crystal & space group & system & theory & remark & formation enthalpy [eV] \\
\hline
SrPd$_2$Ga & P6$_3$/mmc & neutral H at an interstitial site, vs. pure elements, 32 atoms/cell & SOGGA & doubtful: it includes the strain energy of another functional's geometry & -0.59 \\